Within DFT-PBEsol, the neutral H interstitial in Ca4GeSe5 [#79] (30-atom supercell, referenced to the pure elements) is found to have an energy of formation of 1.1 eV.

A neutral Ni-on-Y antisite (site 1 of 2) in YNiP [#194] (36-atom supercell, referenced to the pure elements) was studied in MACE-MPA-0 (machine-learned potential), where its energy of formation equals 3.8 eV.

The neutral H interstitial in Mg8LaZn4 [#139] (52-atom supercell, referenced to the pure elements) was studied in DFT (LDA) (remark: doubtful: it includes the strain energy of another functional's geometry), where its energy of formation equals -0.3 eV.

Within BEEF-vdW, a neutral Zn-on-Zr antisite in ZrMoZn4 [#216] (24-atom supercell, referenced to the pure elements) is found to have an energy of formation of 2.6 eV.

A neutral Rh-on-Ni antisite (site 2 of 2) in FeRhNi6 [#187] (24-atom supercell, referenced to the pure elements) was studied in SevenNet-l3i5 (machine-learned potential), where its energy of formation equals 0.2 eV.

Within r2SCAN+rVV10, a neutral Al monovacancy (14-fold site) in ScFe4Al8 [#139] (26-atom supercell, referenced to the pure elements) (remark: doubtful: it includes the strain energy of another functional's geometry) is found to have an energy of formation of 2.5 eV.

Within DFT-HSE06, a neutral S monovacancy in Ga2S2Se [#109] (40-atom supercell, referenced to the pure elements) is found to have an energy of formation of 2.5 eV.

A neutral Te monovacancy (site 1 of 2) in Sc5Te2 [#63] (supercell size: 28 atoms, chemical potential limit: Sc-rich) was studied in PET-OMat-S (machine-learned potential), where its energy of formation equals 1.3 eV.

A neutral C monovacancy (2-fold site) in CaC4O4 [#141] (36-atom supercell, referenced to the pure elements) was studied in MACE-MPA-0 (machine-learned potential), where its energy of formation equals 0.9 eV.

Within SevenNet-0 (machine-learned potential), a neutral Pt-on-Pd antisite (site 1 of 3) in Pt3Pd5 [#166] (supercell size: 32 atoms, chemical potential limit: Pt-rich) is found to have an energy of formation of -0.1 eV.

Within DFT-PBEsol, a neutral Ga monovacancy (next to 6 Ga and 8 Rh) in ScRh4Ga3 [#47] (32-atom supercell, referenced to the pure elements) is found to have an energy of formation of 1.9 eV.

A neutral Rh monovacancy in RuRh2 [#139] (supercell size: 27 atoms, chemical potential limit: Ru-rich) was studied in DFT-r2SCAN, where its energy of formation equals 2.6 eV.

A neutral Zn monovacancy in Zn2Cr3GaSe8 [#166] (28-atom supercell, referenced to the pure elements) was studied in DFT (LDA) (remark: not the ground state; doubtful: it includes the strain energy of another functional's geometry), where its energy of formation equals 2.1 eV.

A neutral Ti monovacancy (next to 8 Ru) in Ti5Ru8Al3 [#10] (32-atom supercell, referenced to the pure elements) was studied in DFT-r2SCAN, where its energy of formation equals 5.4 eV.

Within MACE-MPA-0 (machine-learned potential), a neutral I-on-Na antisite (site 1 of 2) in RbNa4I5 [C2/m] (30-atom cell, from the pure elements) is found to have an energy of formation of 2.6 eV.

A neutral Hf vacancy (site 2 of 3) in Hf5Ga6 [Cmmm] (44-atom cell, Hf-rich) was studied in PET-OMAD-S (machine-learned potential), where its energy of formation equals 3.0 eV.

Within DFT-r2SCAN, neutral interstitial Rb in RbHg2InTe4 [#23] (32-atom supercell, referenced to the pure elements) (remark: doubtful: it includes the strain energy of another functional's geometry) is found to have an energy of formation of -0.9 eV.

A neutral Sb vacancy (next to 4 Al) in GaAl4P2Sb3 [Imm2] (30-atom cell, from the pure elements) was studied in r2SCAN+D4, where its energy of formation equals 3.6 eV.

Within DFT-PBEsol, a neutral Se-on-S antisite (site 1 of 2) in Zn6S5Se [#157] (36-atom supercell, referenced to the pure elements) is found to have an energy of formation of 0.4 eV.

The neutral H interstitial in ZrTi2MoN2 [#10] (24-atom supercell, referenced to the pure elements) was studied in DFT-HSE06 (remark: doubtful: it includes the strain energy of another functional's geometry), where its energy of formation equals -0.4 eV.

Within r2SCAN+D4, a neutral S monovacancy in HgS [#136] (supercell size: 32 atoms, chemical potential limit: Hg-rich) (remark: doubtful: it includes the strain energy of another functional's geometry) is found to have an energy of formation of 0.9 eV.

A neutral Bi-on-Zr antisite in ZrPd6Bi [#123] (32-atom supercell, referenced to the pure elements) was studied in DFT-r2SCAN, where its energy of formation equals 2.8 eV.

Neutral interstitial Si in CaIrPtSi2 [#129] (30-atom supercell, referenced to the pure elements) was studied in DFT-PBEsol (remark: doubtful), where its energy of formation equals 2.6 eV.

Within DFT-r2SCAN, a neutral P-on-Ge antisite in PbGeP2O8 [C2/c] (48-atom cell, from the pure elements) is found to have an energy of formation of 3.1 eV.